1. aqueous HF + H<sub>3</sub>O⁺ etch step on an oxidized Ti nitride surface (cluster Ti(OH)<sub>3</sub>-NH<sub>2</sub>, Ti-N bond broken), 3 additional explicit water molecules, 1 M preassociated etchant, incoming ligand binds to the metal first: PBE0-D3(BJ)/SMD//B3LYP-D4 (remark: this method missed its lab check; the change with temperature is unreliable; the metal has fewer neighbors than in many solids, so may react far more easily than its film; the metal may hold too few waters; ωB97M-V's barriers on metals are below measured ones) log₁₀(k<sub>TST</sub>/s⁻¹) per bond (80 °C, [preassociated etchant] = 1 M) 6.9
2. gas-phase dissociative ionization e⁻ + Ti(NH2)(NMe2) → Ti(NMe2) + NH2⁺ + 2 e⁻: PBE0-D3(BJ)//ωB97X-D3(BJ) (remark: not checked against measurements; a structure keeps a stray imaginary mode; a ground state's spin is unsure) 0 K thermochemical threshold energy 15.06 eV